formula & method & remark & q$_{Hirshfeld}$(Cu) in the product [e] \\
\hline
gas-phase oxidative addition of SiH$_{2}$Cl$_{2}$ to CuCl to form Cu(SiH$_{2}$Cl)Cl$_{2}$ & ωB97X-D3(BJ) & a species has a lower, rearranged form; an atom bridges the metal and another atom in the product; the path may end in a higher isomer of the product; a species is a high-lying triplet, not what would really form & 0.56 \\